First-principles data

As2STe2 in P2/m | rev-vdW-DF2 (remark: without LO-TO splitting) | highest zone-center phonon: 244 cm-1
rubidium zinc indium chloride (RbZnInCl6) in P312 | GGA-PBEsol (remark: without LO-TO splitting) | highest zone-center phonon: 273 cm-1